Computed values

With a mean-field microkinetic model on optB88-vdW//rev-vdW-DF2 (worse than guessing on published processes), we obtain for thermal atomic layer deposition of Cu on Cu(111) with Cu(P(CH3)3)(C5H5) as precursor and (CH3)2NNH2 as co-reactant (doses: 10 Pa for 2 s then 100 Pa for 10 s, with 5 s purges) (remark: this model missed its lab check; the precursor already loosens a ligand as it lands; the model has no sink for the precursor's carbon, so any that stays limits growth; no growth of Cu, with solid Cu3N (which is unstable to its elements at 300 °C, and so stands for an impure film) favoured; that may be false, as this functional puts deposition too far uphill) a net number of Cu atoms deposited per unit area per cycle at 300 °C of 0.038 atoms/nm².